Q: What does LAK give for jacutingaite (HgPt2Se3) (crystal structure from r2SCAN)?
A: The G/A (ballistic) across (0001) is 0.0676 ×10¹⁵ S/m², the G/A (ballistic) across (10-10) is 0.0844 ×10¹⁵ S/m², the G/A (ballistic) across (11-20) is 0.0848 ×10¹⁵ S/m² and the G/A (ballistic) across (10-11) is 0.0749 ×10¹⁵ S/m².

Q: What does LAK ΔSCF on r2SCAN geometries give for an O atom (neighbours Zn at 2.03 Å (which has 4 O), Zn at 2.03 Å (4 O), In at 2.13 Å (6 O), In at 2.25 Å (6 O)) in amorphous In-Ga-Zn oxide (In:Ga:Zn = 2:1:1) (defect-free, quenched sample 4) (remark: not checked against measurements; a learned potential made the glass)?
A: The ΔE_B(O 1s) with respect to the pristine-film O average is -0.29 eV.

Task: estimate the HSE06 on r2SCAN geometries result for an O atom (bonded to 3 Ga; 3.71 Å from the defect) at interstitial H (charge -1; as a hydroxyl; nearest metals Ga at 2.5 Å, Ga at 2.5 Å, Ga at 2.6 Å, Ga at 2.7 Å and Ga at 2.7 Å) in am-Ga2O3 (remark: such values missed their lab check; a learned potential made the glass; metals trap two of the electrons, and in HSE06 such forms are almost never as stable as charge +1; includes a lasting rearrangement of the glass).
Answer: nuclear quadrupole coupling constant C_Q of ¹⁷O 6.39 MHz

Task: estimate the HSE06 on r2SCAN geometries result for an O atom (neighbours Zn at 1.95 Å (which has 4 O), Zn at 1.95 Å (4 O), Ga at 2.08 Å (4 O), Zn at 2.11 Å (5 O); 3.87 Å from the defect) at an O vacancy holding one H (charge -1; as H on metal; the missing O was bonded to 1 Ga and 3 Zn; nearest metals Zn at 1.4 Å, Zn at 1.9 Å, Zn at 2.0 Å, Ga at 2.3 Å and Zn at 3.3 Å) in amorphous Ga-Zn-O with Ga:Zn = 1:5 (remark: such values missed their lab check; a learned potential made the glass; it may ionize in a larger cell; metals trap two of the electrons, and in HSE06 such forms are almost never as stable as charge +1).
Answer: nuclear quadrupole coupling constant C_Q of ¹⁷O 3.87 MHz and electric field gradient asymmetry parameter 0.38

Task: estimate the r2SCAN+rVV10 result for the reaction HfCp(NMe2)3 → Hf(C5H5)(NMe2)2* + NMe2* (HfCp(NMe2)3 = (cyclopentadienyl)tris(dimethylamido)hafnium) on amorphous MoO3 with 4.1 OH/nm² (model of the native oxide on Mo) (supercell area of 1.46 nm²) (remark: this method missed its lab check on barriers; a lower path may exist; one patch of a glass that a learned potential made; the path was followed in a higher electronic state).
Answer: transition-state energy referenced to the reactants at infinite separation -0.70 eV

Q: What does r²SCAN give for an O atom (bonded to 2 In, 1 Ga and 1 Zn; 2.69 Å from the defect) at interstitial H (charge +1; as a hydroxyl; nearest metals In at 2.5 Å, In at 2.6 Å, Zn at 2.7 Å, In at 2.8 Å and Zn at 2.8 Å) in a-InGaZnO (In:Ga:Zn = 1:1:2) (remark: such values missed their lab check; a learned potential made the glass)?
A: The nuclear quadrupole coupling constant C_Q of ¹⁷O is 2.70 MHz and the electric field gradient asymmetry parameter is 0.58.

Q: What does optB88-vdW//rev-vdW-DF2 give for the reaction CH3* → CH2* + H* on Si-terminated Mo3Si(110) (remark: the same calculation in rev-vdW-DF2 missed its lab check)?
A: The activation barrier relative to the adsorbed reactant is 0.94 eV.

Q: What does r2SCAN+rVV10 give for the reaction P-O + HF → P-F + H-O of one molecule with one P-O bond in borophosphosilicate glass with three B and two P to 14 Si (modelled as Si28B6P4O75) (at one 1.57 Å bond picked as typical, with the attacked P bonded to 4 O, and the leaving O to 1 P and 1 Si at an angle of 134° to the bond, in the product) (remark: the glass is a bond-switching model)?
A: The net Bader charge of the phosphorus atom under attack is 3.78 e, the partial charge (Bader) on the leaving O is -1.45 e, the QTAIM charge of the molecule's F atom is -0.81 e and the Bader charge of the transferred hydrogen is 0.65 e.

Q: What does LAK ΔSCF on r2SCAN geometries give for an O atom (neighbours Ga at 1.85 Å (which has 5 O), Ga at 1.92 Å (5 O), In at 2.19 Å (6 O)) in amorphous In-Ga oxide (In:Ga = 3:1) (defect-free, quenched sample 4) (remark: not checked against measurements; a learned potential made the glass)?
A: The ΔE_B(O 1s) with respect to the pristine-film O average is -0.52 eV.

Task: estimate the rev-vdW-DF2//r2SCAN+rVV10 result for the reaction Hf(NMe2)4 → C8H23HfN4* + H* (by C-H scission; Hf(NMe2)4 = tetrakis(dimethylamido)hafnium) at a full inhibitor layer of chlorotrimethylsilane (bound by SiMe3Cl → SiC3H8Cl* + ½ H2; 1.9 per nm²), less one molecule per cell, on bare Ru(0001) slab (supercell area of 1.57 nm²) (remark: not checked against measurements; the inhibitors move aside, over an unknown barrier; the reference layer relaxed to a lower form).
Answer: transition-state energy referenced to the reactants at infinite separation -1.35 eV, reaction barrier from the adsorbed state 0.35 eV, change in transition-state energy on inhibition, inhibited minus uninhibited, most favourable site on each surface 1.48 eV and energy change of reaction from isolated reactants to adsorbed products -2.08 eV

Task: estimate the PBE0-D3(BJ) result for the gas-phase reaction RhCp(CO)(N2) → RhCp(CO) + N2.
Answer: Rh-N bond length to the leaving ligand in the reactant 1.937 Å, total Wiberg-Mayer bond order to the leaving ligand 0.57, relaxed bond force constant k_relaxed for the bond that dissociates 210 N/m, net Bader charge on the leaving group in the reactant -0.16 e and unrelaxed electronic dissociation energy 126 kJ mol⁻¹

Task: estimate the PBEsol ΔSCF on r2SCAN+rVV10 geometries result for a C atom (in C9H24HfN3; bonded to 3 H and C; C-C 1.53 Å; one of 2 alike) of the adsorbed product of the step Hf(NEtMe)4 → Hf(NEtMe)3* + NEtMe* on clean monoclinic HfO2(-111) surface (adsorbed at a surface density of 0.76 × 10¹⁴ per cm²) (remark: not checked against measurements; the product may have lower forms).
Answer: C 1s core-level shift (CLS) relative to the C atom with 3 H and one C as nearest neighbors in the free Hf(NEtMe)4 molecule 0.17 eV

Q: What does ωB97M-V//ωB97X-D3(BJ) give for the gas-phase reaction HfCl(NH2)2⁻ → Hf(NH2)2⁻ + Cl (remark: not checked against measurements)?
A: The 0 K dissociation energy is 5.66 eV.

Task: estimate the HSE06 on r2SCAN geometries result for an O atom (bonded to 1 In, 1 Ga and 1 Zn; 2.86 Å from the defect) at interstitial H (charge +1; as a hydroxyl; nearest metals Zn at 2.4 Å, Zn at 2.5 Å, In at 2.6 Å, Ga at 2.6 Å and In at 2.7 Å) in a-InGaZnO (In:Ga:Zn = 1:3:2) (remark: such values missed their lab check; a learned potential made the glass).
Answer: nuclear quadrupole coupling constant C_Q of ¹⁷O 5.54 MHz

Task: estimate the HISS result for a near-interface O vacancy with added NH, for a-SiO2 on a-InGaZnO4 (5.6 Å into the a-SiO2 from interface 1) (remark: one site in one model; not checked against measurements).
Answer: E_b (positive if bound) relative to an isolated NH radical at fixed charge +2 1.30 eV, E_b (positive if bound) relative to an isolated NH radical at fixed charge +1 4.21 eV, E_b (positive if bound) relative to an isolated NH radical at fixed charge 0 6.68 eV, binding energy of NH relative to the isolated radical (Fermi energy at the a-InGaZnO4 valence-band maximum, positive if favourable) 1.30 eV, energy required to remove the bound NH as a free radical with the electron chemical potential at mid-gap of amorphous InGaZnO4 2.02 eV and energy released on capture of a gas-phase NH radical (E_F = E_VBM + E_g in amorphous InGaZnO4) 5.37 eV

Task: estimate the HSE06-D3(BJ)//r2SCAN+rVV10 result for the etch step HBr(g) → Br (on 1 Ga) + H (on 1 N) (HBr splitting its H-Br bond, starting over Ga and N) on clean GaN(10-10) surface (in-plane cell area of 0.99 nm²).
Answer: calculated electronic gap of the starting thin slab model, counting surface states 2.82 eV, highest occupied level of the slab relative to the vacuum level before reaction -6.32 eV, lowest unoccupied level of the slab relative to the vacuum level before reaction -3.50 eV and calculated thin-slab band gap including surface states with the products adsorbed 2.89 eV